Calculated properties

GaP, F replacing P
functional: DD-RSH-CAM
nearest-neighbour F–Ga distance, charge state -2: 1.82 Å
off-centre displacement of the F atom at charge -2: 1.31 Å